DFT results

Crystal	System	Method	Wiberg bond order from Fe to the ligand's phosphoryl O	Wiberg index W_Fe–OH	Lowest Fe–OH2 Wiberg bond index	Maximum Fe–OH₂ Wiberg bond index
[Fe(C2H7O7P2)(OH)(H2O)4]⁺(aq)	octahedral, sextet, ligand bound by 1 phosphoryl O, protonated at alcohol O and phosphoryl O ×3; ligand, in any protonation state: 1-hydroxyethane-1,1-diphosphonate	ωB97M-V/SMD//B3LYP-D4 with no outer waters	0.40	0.50	0.18	0.24